DFT results

## Ga2Al2AsSb3 (space group R3m), -2.25% uniaxial strain along [0001], other dimensions held
B3LYP results
calculated smallest direct gap: 1.362 eV

## IrCu3 (space group Fm-3m)
DFT-LDA results
remark: without LO-TO splitting
highest Γ-point phonon frequency: 233 cm^-1